Crystal, Symmetry, Case, Method, Remark, Surface energy [J/m2], lab value
(10-10) trigonal Ti2NbAl3 surface, "P-3m1, no. 164", 15.6 Å thick film, PET-MAD-S 1.6 (machine-learned potential), -, 2.12, -
wurtzite CdSe, P63mc, "(10-10) surface, 11.4 Å film", LDA, doubtful: it includes the strain energy of another functional's geometry, 0.44, -
beta-HgS, F-43m, "(110) surface, 16.6 Å film", LAK, doubtful: it includes the strain energy of another functional's geometry, 0.26, -
(110) B2 YCu surface, -, 9.8 Å thick film, r2SCAN, doubtful: it includes the strain energy of another functional's geometry, 1.16, -
(010) orthorhombic TiRuO4 surface, "Cmmm, no. 65", 9.9 Å thick film, PET-OMat-S (machine-learned potential), -, 0.57, -
(10-10) wurtzite CuCl surface, "P63mc, no. 186", 13.2 Å thick film, PET-MAD-S 1.6 (machine-learned potential), -, -0.04, -
(100) monoclinic ScInN2 surface, "C2/m, no. 12", 13.7 Å thick film, MACE-MPA-0 (machine-learned potential), -, 0.83, -
(0001) hexagonal WSn2 surface, "P6222, no. 180", 5.0 Å thick film, PBE, -, 0.86, -
(001) monoclinic YNbO4 surface, "P2/c, no. 13", 10.5 Å thick film, PBEsol, "doubtful: the cells may differ in a second way, such as a distortion that only some of them made, so their differences needn't come from the stated change", 1.01, -
Nb2Cr2CN, P4mm, "(110) surface, 4.3 Å film", r2SCAN, doubtful, 2.13, -
(010) orthorhombic CrSb2 surface, "Pnnm, no. 58", 10.3 Å thick film, PBE, not the ground state, 0.78, -
(001) orthorhombic CoRu surface, "Cmcm, no. 63", 11.7 Å thick film, optB86b-vdW, doubtful: it includes the strain energy of another functional's geometry, 3.15, -
(110) chalcopyrite CdGeP2 surface, "I-42d, no. 122", 6.1 Å thick film, r2SCAN, doubtful: it includes the strain energy of another functional's geometry, 0.74, -
α-quartz SiO2, P3221, "(0001) surface, 5.4 Å film", PBE+D3(BJ), doubtful: it includes the strain energy of another functional's geometry, 2.41, "SiO2 (quartz, P3121): mean surface energy 0.78 J/m² (powder)"
(100) tetragonal ZrO2 surface, -, 3.6 Å thick film, LDA, doubtful: it includes the strain energy of another functional's geometry, 1.16, "ZrO2 (tetragonal, P42/nmc): mean surface energy 0.9 J/m² (nanostructure, surface enthalpy, nanocrystalline samples, area from XRD crystallite size, oxide melt solution calorimetry)"
(001) cubic PdTe2 surface, "Pa-3, no. 205", 6.8 Å thick film, MACE-MPA-0 (machine-learned potential), -, 0.18, -
(001) cubic MnS2 surface, "Pa-3, no. 205", 10.9 Å thick film, MACE-MPA-0 (machine-learned potential), -, 0.77, -
(11-20) rhombohedral Zr2NC surface, "R-3m, no. 166", 6.5 Å thick film, PW91, -, 3.04, -
(11-20) hexagonal WO3 surface, "P6/mmm, no. 191", 12.4 Å thick film, PBEsol, doubtful: it includes the strain energy of another functional's geometry, 1.35, -
(111) bcc Ta surface, -, 9.6 Å thick film, ADP (force field), -, 3.23, "Ta (bcc, Im-3m): mean surface energy 2.9 J/m² (value for 0 K)"
güggenite (MgCu2O3), -, "(010) face, 14.3 Å thick film", PET-OMat-S (machine-learned potential), -, 1.27, -
Ru2GeSi, P21, "(100) surface, 19.2 Å film", PET-OMat-S (machine-learned potential), -, 1.78, -
hcp Ru, P63/mmc, "(10-10) surface, 4.6 Å film", PET-OMAD-S (machine-learned potential), -, 3.09, -
(010) orthorhombic TaW2Mo surface, "Cmm2, no. 35", 4.5 Å thick film, LDA, doubtful: it includes the strain energy of another functional's geometry, 3.27, -